- CoPtPdNi (I-4m2), (100) surface, 7.5 Å film: SOGGA work function Φ 5.08 eV
- intermetallic CaAu₂Al (Pnma), (100) face, 3.7-Å-thick slab: PBEsol work function Φ 3.76 eV